Calculated properties

crystal  symmetry  theory  workfunction [eV]
Zr3NbC4(01-18) surface  R-3m  DFT-r2SCAN  3.7